First-principles data

Formula & Symmetry & Case & Method & Remark & Result & observed \\
\hline
ordered W₀.₅Mo₀.₅S₁.₇₅Te₀.₂₅ & Pm & Fe atom occupying a Mo lattice site (next to 5 S and 1 Te), 1 of 4 replaced & r²SCAN+D3(BJ) & - & calculated gap between filled and empty levels 0.000 eV & - \\
InSTe & Cmcm & - & SevenNet-0 (machine-learned potential) & doubtful: it relaxed to a cell whose proportions differ from the given one's by over 8% & formation energy -0.41 eV/atom & - \\
GeOSc & - & (100) film, thickness t ≈ 7 Å (ordered-cell indices), La substitution at the outermost Sc sites & DFT (PBEsol) & - & mean distance to the nearest neighbour 2.228 Å; height between the outermost atoms 6.135 Å; distance from a replaced site to the nearest atom of the rest of the film 2.214 Å & - \\
AgCu₂GaS₄ & Pmn2₁ & neutral Cu vacancy, 32-atom supercell & r2SCAN meta-GGA & - & density of states within about 0.4 eV of the Fermi level 0.717 states/eV per atom & - \\
AgSc₄Zn(110) & P4/mmm & 9.2 Å slab & r2SCAN meta-GGA & - & mean distance to the nearest neighbour 2.837 Å; distance between the film's outermost nuclei 6.864 Å; shortest distance between two atoms 2.816 Å & - \\
Al₂NiO₄ spinel & - & Ge atom occupying an Al lattice site, 1 of 16 replaced & r²SCAN+rVV10 & doubtful: the run may have ended in a false, metastable or unconverged electronic or spin state & spin polarisation near the Fermi level -100 % & - \\
CuAu-type IrNb & - & - & HSE06 hybrid DFT & - & calculated band gap 0.00 eV & IrNb (phase not stated): band gap = 0 eV (a metal, no gap) \\
GaRu₃Ti₂ & P4/mmm & neutral Ru vacancy (next to 8 Ti), 24-atom supercell & r2SCAN meta-GGA & - & mean outward shift of the defect site's first shell of neighbours 0.000 Å; largest shift of a host atom 0.042 Å & - \\